Compound  System  Functional  Remark  Result
Si(100)-(2×1), with one H on each dimer atom  etch step (*Si)2(*SiH)SnF + HF(g) + H2O(g) → (*Si)2SnF2 + *SiH2 + H2O(g) (HF breaking the Sn-Si dimer bond, with H2O as the proton's relay; Sn in place of the reacting Si atom), 1.18 nm² cell  HSE06-D3(BJ)//r2SCAN+rVV10  its k-points omit Γ, so the gap may be too wide  calculated E_gap (thin slab, incl. surface states, before reaction) 2.04 eV; pre-reaction highest occupied energy level of the slab with respect to vacuum -5.84 eV; slab conduction band minimum (CBM) including surface states, relative to vacuum, before reaction -3.80 eV; calculated HOMO–LUMO gap of the thin slab at the transition state, including surface states 2.05 eV; calculated Eg (thin slab with surface states, after the step, any gaseous product desorbed) 2.08 eV; E_HOMO of the reacted slab (E_vac = 0, any gas product removed) -5.97 eV
the gas-phase dissociative ionization e⁻ + MoO(Me-amd)2 → MoO(Me-amd)⁺ + Me-amd + 2 e⁻  Me-amd: N,N'-dimethylacetamidinato  ωB97M-V//ωB97X-D3(BJ)  not checked against measurements  0 K thermochemical threshold energy 10.93 eV
clean copper (111) surface  tetrakis(dimethylamido)hafnium adsorbed on a full inhibitor layer of acetylacetone (enol) (bound by Hacac → C5H7O2* + ½ H2; 2.7 per nm²), 1.48 nm² periodic slab model  transition-state theory on rev-vdW-DF2//r2SCAN+rVV10  not checked against measurements; includes a rearrangement of the surface; the inhibitors move aside, over an unknown barrier; with estimated vibrations  Arrhenius activation energy for molecular desorption (250 °C) 1.04 eV; common logarithm of k_des in s⁻¹ for the molecularly adsorbed species leaving intact at 150 °C 9.8; common logarithm of k_des in s⁻¹ for the molecularly adsorbed species leaving intact at 250 °C 12.2
Ge(111) surface with each topmost Ge atom bonded to one Cl atom  etch step (*Ge)3GeCl + H2O(g) + H2O(g) → (*Ge)3Ge(OH) + HCl(g) + H2O(g) (H2O replacing Cl, with a second H2O as the proton's relay), lateral cell size: 1.25 nm²  r2SCAN+rVV10  -  new Ge-O bond length in the product 1.78 Å
theta-Al₂O₃  hafnium-for-aluminum substitution, ground-state configuration in each charge state  DD-r2SCAN  not checked against measurements  (0/1+) charge transition level above the VBM 6.88 eV; pressure coefficient of the energy separation from the VBM up to the (+1/0) level 5 meV/GPa; pressure coefficient of the (+1/0) transition level relative to the conduction band, as depth below the CBM 40 meV/GPa
CO₂ on O-precovered Rh(211) (15.0 O/nm²)  periodic surface cell of 1.07 square nanometres  optB88-vdW//rev-vdW-DF2  the same calculation in rev-vdW-DF2 missed its lab check on clean surfaces; the surface itself rearranges; the search may have missed a lower arrangement of the layer  Ead (negative = bound) -0.32 eV
additional zinc atom in the amorphous Al₃O₃N matrix  q = 0, ensemble mean over amorphous models, lowest-energy site in each  r2SCAN  not checked against measurements; a learned potential made the glass  E_sol (ref. bulk Zn) 2.12 eV; solution energy referenced to the isolated Zn atom 0.65 eV
transition state of the gas-phase ligand exchange Cu(iPr-amd) + SiH2Cl2 → CuCl + SiH2ClN(C(CH3)(NCH(CH3)2))(CH(CH3)2)  singlet path; iPr-amd: N,N'-diisopropylacetamidinate  ωB97X-D3(BJ)  -  imaginary-mode wavenumber (magnitude) 95 cm-1; length of the additional Cu-Si bond between the two reactants 2.35 Å; Mayer bond index of the additional Cu–Si bond joining the two reactants 0.51; length of the additional Cu-H bond between the two reactants 1.57 Å; Mayer bond index of the additional Cu–H bond joining the two reactants 0.41; q_Hirshfeld (first reactant fragment) 0.12 e